DFT results

| crystal | system | theory | remark | out-of-plane IR intensity per cell [km/mol] |
|---|---|---|---|---|
| amorphous SiO2 with 4.1 OH per nm² | band of the Hf-N stretch of N bonded to two C and Hf (mixed with the rock of CH3 bonded to N; symmetric N-C stretch of CH3 bonded to N; one mode per cell) at the reacting site before the step O-H* + (O)2Hf(C5H5)(NMe2)* → (O)3Hf(C5H5)* + HNMe2 (earlier: HfCp(NMe2)3 binds at O-H and loses NMe2 as HNMe2, then the grafted group loses NMe2 as HNMe2 to another O-H), 1.5 nm² cell | r2SCAN+rVV10 | not checked against measurements; one small patch, and a learned potential made the glass | 1.7 |